Simulation summary

Task: estimate the r²SCAN result for the (01-12) surface of Y3VCo8 in R3m.
Answer: specific surface energy 1.74 J m-2

Q: What does r²SCAN give for the V-Pd-Cu compound V3PdCu in P4/nmm?
A: The rigidity modulus is 57 GPa and the Young's modulus E is 153 GPa.